With r2SCAN, we obtain for Co substituting for Cu at the (112)[1-10] symmetric tilt grain boundary in θ-CuAl2 (substituting on the most open Cu site, one solute atom per 0.83 nm²) (remark: not checked against measurements) an impurity segregation energy with respect to a substitutional lattice site in bulk CuAl2 (negative if bound) of 0.10 eV.